crystal  system  functional  remark  average Mn nearest-neighbor distance [Å]  deviation of the manganese position from the ideal site [Å]  mag. moment/dopant [Bohr magnetons]  mean NN distance dNN of the replaced atom (undoped host) [Å]
Si (Fd-3m) with Mn on 0.781% of the Si sites (3.9×10²⁰ cm⁻³)  periodic array of neutral dopants, at the undoped r2SCAN lattice, site symmetry -43m  r2SCAN  not checked against measurements  2.416  0.00  3  2.357